compound  symmetry  theory  bulk modulus B [GPa]  observed
15R-ZnS  R3m  r2SCAN+rVV10  81  ZnS (phase not stated): bulk modulus 77.6 GPa